Simulation summary

We ran GGA-PBEsol on a Zn-on-Ge substitution in Fe13Ge3 (Pm-3m, No. 221) (1/6 substitution) and found that its mean density of states in a window of roughly ±0.4 eV centred on EF is 0.968 states/eV per atom, its spin polarization near EF is -7.81 %, its total magnetic moment per cell is 51.39 μB and its maximum local spin moment is 2.448 μB.

When a neutral Zn vacancy (site 4 of 4) in CdHg3Zn4S8 (P3m1) (48-atom cell) is calculated with HSE, the computed energy of the lowest unoccupied state relative to the highest occupied state is 0.000 eV.

We ran LDA on the (001) facet of CoZrGe (Pnma, No. 62) (14.3 Å thick film) (remark: doubtful: it includes the strain energy of another functional's geometry) and found that its surface formation energy is 2.7 J/m2.

When the (11-20) facet of Hg3S2Se (P3m1, No. 156) (8.4 Å thick film) is calculated with WC (remark: doubtful: the cells may differ in a second way, such as a distortion that only some of them made, so their differences needn't come from the stated change), the ionization potential is 5.4 eV.